formula, symmetry, case, functional, remark, ΔH_f [eV per atom]
InBNP, "P3m1, trigonal", -, DFT (LDA), -, 0.28
SnAl6, "C2/m, monoclinic", -, revPBE+D3(BJ), doubtful: it includes the strain energy of another functional's geometry, 0.11
ZrTi6PtSi8, Pm, -, optB88-vdW, doubtful: it includes the strain energy of another functional's geometry, -0.59
FeGa2Te4, "P-42m, tetragonal", -, DFT (LDA), doubtful: it includes the strain energy of another functional's geometry, -0.06
Ge4SSeTe2, "Pm, monoclinic", -, DFT (LDA), doubtful: it includes the strain energy of another functional's geometry, -0.12
In5NP3As, "P1, triclinic", P1 configuration, DFT (PBEsol), doubtful: it includes the strain energy of another functional's geometry, -0.09
double perovskite Sr2CoReO6, -, -, PBE+U, -, -2.47
W3MoSe8, Pmm2, -, DFT (LDA), doubtful: it includes the strain energy of another functional's geometry, -0.62